Simulation summary

Compound & Space group & Theory & Wavenumber of the most intense Raman band [1/cm] & Percentage of the total Raman spectral area in the strongest line & Scattering efficiency of the strongest Raman-active phonon [×10⁻⁹ per cm per sr] & Total Raman scattering efficiency S [×10⁻⁹ per cm per sr] & ⟨ε$_{∞}$⟩ & measured \\
\hline
Pb2(BO3)Br & P321 & DFT-r2SCAN & 73 & 51 & 380 & 750 & 4.00 & - \\
In2S3 & Cm & r2SCAN+rVV10 and r2SCAN & 148 & 35 & 3600 & 10000 & 6.85 & In2S3 (β, I41/amd): electronic permittivity 6.5 (300 K, n-type) \\
β-K$_{2}$Hg$_{3}$Ge$_{2}$S$_{8}$ & - & r2SCAN+rVV10 and r2SCAN & 291 & 16 & 700 & 4300 & 5.09 & - \\
rhombohedral PbSnTe$_{2}$ & #160 & r2SCAN+rVV10 and r2SCAN & 72 & 28 & 110000 & 400000 & 19.91 & Pb0.50Sn0.50Te (alloy, Fm-3m): electronic permittivity 39.3 (4.5e+20 carriers per cm³, 300 K, p-type, infrared reflectivity) \\
Li2CuSb & F-43m & DFT-r2SCAN & 360 & 50 & 4100 & 8200 & 14.66 & - \\
cubic Zn$_{4}$B$_{6}$O$_{12}$S & #217 & DFT-r2SCAN & 186 & 40 & 13 & 32 & 3.26 & - \\
monoclinic Ba$_{2}$P$_{2}$S$_{6}$ & #14 & r2SCAN+rVV10 and r2SCAN & 385 & 31 & 840 & 2700 & 4.64 & - \\
chalcopyrite AgGaSe$_{2}$ & - & r2SCAN+rVV10 and r2SCAN & 176 & 67 & 6900 & 10000 & 7.75 & electronic permittivity 6.8 (chalcopyrite) \\
SrBiSbO6 & P-31c & DFT-r2SCAN & 586 & 73 & 670 & 920 & 3.67 & - \\
orthorhombic Sr$_{2}$YInS$_{5}$ & #36 & DFT-r2SCAN & 349 & 20 & 400 & 2000 & 5.48 & - \\
CaCu2O2 & I41/amd & DFT-r2SCAN & 565 & 66 & 150 & 230 & 6.05 & - \\
chalcopyrite MgGeP$_{2}$ & - & DFT-r2SCAN & 155 & 33 & 1000 & 3000 & 8.38 & - \\